First-principles data

When Ti4TaWAl6 in C2/m is calculated with r²SCAN, the enthalpy of formation is -0.36 eV per atom.
When LuTi2AlGa3 in Fmm2 is calculated with r2SCAN+SOC, the enthalpy of formation is -0.56 eV per atom.
When Sc2CuSn in P4/mmm is calculated with HSE06 (remark: doubtful: it includes the strain energy of another functional's geometry), the enthalpy of formation is -0.44 eV per atom.
We ran r2SCAN+D3(BJ) on AsGaInP in No. 156 and found that its enthalpy of formation is -0.40 eV per atom.
We ran r²SCAN on AsCl₃FRb in No. 1 and found that its enthalpy of formation is -1.62 eV per atom.
When tetragonal S₂Si is calculated with r²SCAN, the enthalpy of formation is -0.76 eV per atom. When S2Si (Ibam) is measured, the formation enthalpy is -250.6 kJ/mol (298 K).
When Ag₂PS₄ in No. 121 is calculated with WC, the enthalpy of formation is -0.14 eV per atom.
We ran PET-OMAD-S (machine-learned potential) on IrLiTe₂ in No. 164 and found that its enthalpy of formation is -0.48 eV per atom.